First-principles data

| Compound | System | Method | CBM depth below vacuum [eV] |
|---|---|---|---|
| PbSe (lead selenide) | two-dimensional (2D) nanosheet | DFT (PBE) | 3.24 |
| WS$_{2}$ (tungsten sulfide) | two-dimensional (2D) nanosheet, under an in-plane biaxial strain of +1% | DFT (PBE) | 4.05 |